formula & symmetry & theory & result \\
\hline
Gd$_2$Ba$_2$Si$_4$O$_{13}$ & No. 15 & DFT-r2SCAN & elastic constant (C44) 66.5 GPa; elastic constant (C55) 48.7 GPa; elastic constant (C66) 49.4 GPa; elastic constant (C15) -19.8 GPa; elastic constant (C25) -2.7 GPa; elastic constant (C35) -11.8 GPa \\
Hf$_2$ON$_2$ & No. 11 & DFT-r2SCAN & elastic constant (C11) 461 GPa; elastic constant (C12) 147 GPa; elastic constant (C13) 137 GPa; elastic constant (C22) 325 GPa; elastic constant (C23) 64.1 GPa; elastic constant (C33) 259 GPa \\
FeAl$_5$ intermetallic & No. 51 & DFT-r2SCAN & elastic constant (C11) 217 GPa; elastic constant (C12) 67.2 GPa; elastic constant (C13) 52.7 GPa; elastic constant (C22) 78.2 GPa; elastic constant (C23) 76.3 GPa; elastic constant (C33) 214 GPa \\
Pt$_8$Sn intermetallic & No. 139 & DFT-r2SCAN & elastic constant (C11) 343 GPa; elastic constant (C12) 189 GPa; elastic constant (C13) 224 GPa; elastic constant (C33) 304 GPa; elastic constant (C44) 71.5 GPa; elastic constant (C66) 38.9 GPa \\
Mg2PtGe & P63/mmc & DFT-r2SCAN & elastic constant (C11) 204 GPa; elastic constant (C12) 108 GPa; elastic constant (C13) 32.0 GPa; elastic constant (C33) 168 GPa; elastic constant (C44) 50.9 GPa \\
zirconium rhodium silicide Zr$_4$RhSi & No. 97 & DFT-r2SCAN & elastic constant (C11) 200 GPa; elastic constant (C12) 102 GPa; elastic constant (C13) 109 GPa; elastic constant (C33) 159 GPa; elastic constant (C44) 45.6 GPa; elastic constant (C66) 21.9 GPa \\
filled skutterudite Os$_4$PrP$_{12}$ & - & DFT-r2SCAN & elastic constant (C11) 348 GPa; elastic constant (C12) 107 GPa; elastic constant (C44) 121 GPa \\
Sr$_6$AuZn intermetallic & No. 139 & DFT-r2SCAN & elastic constant (C11) 31.4 GPa; elastic constant (C12) 17.0 GPa; elastic constant (C13) 10.7 GPa; elastic constant (C33) 33.6 GPa; elastic constant (C44) 11.2 GPa; elastic constant (C66) 18.4 GPa \\